* NiAl (Pm-3m), free-standing 0.72 nm thick (100) film, 5 atomic layers, both faces Al-terminated, with 6.1 N atoms/nm² adsorbed in an ordered layer on the top face: r²SCAN perpendicular offset Δz of N above the highest-lying atom of the film 0.52 angstrom, closest contact distance from adsorbed nitrogen to any aluminum atom 2.09 angstrom, closest contact distance from adsorbed nitrogen to any nickel atom 2.12 angstrom